{"formula": "Rh_2 on the α-cristobalite SiO2(101) surface, surface F concentration 4.9 nm⁻²", "case": "lowest-energy flat-lying configuration", "xc": "r2SCAN+rVV10", "remark": "the flat form isn't level", "minimum Rh-Rh interatomic distance in the cluster [Å]": 2.21, "nearest-neighbor distance to a surface O atom [Å]": 2.49, "qB(cluster) [e]": 0.09, "Hirshfeld-partitioned net spin moment on the supported cluster [μB]": 4.0, "adhesion energy relative to the free cluster frozen in its supported geometry (positive = bound) [eV]": 0.55}
{"formula": "a 3-atom Rh cluster on Ag(111)", "case": "lowest heaped or upright form", "xc": "r2SCAN+rVV10", "minimum Rh-Rh interatomic distance in the cluster [Å]": 2.38, "nearest-neighbor distance to a surface Ag atom [Å]": 2.67, "qB(cluster) [e]": -0.10, "Hirshfeld-partitioned net spin moment on the supported cluster [μB]": 4.3, "adhesion energy relative to the free cluster frozen in its supported geometry (positive = bound) [eV]": 4.06}
{"formula": "Rh_4 supported on single-layer h-BN", "case": "energetically preferred 3D or upright adsorption geometry", "xc": "r2SCAN+rVV10", "minimum Rh-Rh interatomic distance in the cluster [Å]": 2.42, "nearest-neighbor distance to a surface N atom [Å]": 2.20, "qB(cluster) [e]": 0.15, "Hirshfeld-partitioned net spin moment on the supported cluster [μB]": 2.0, "adhesion energy relative to the free cluster frozen in its supported geometry (positive = bound) [eV]": 1.98}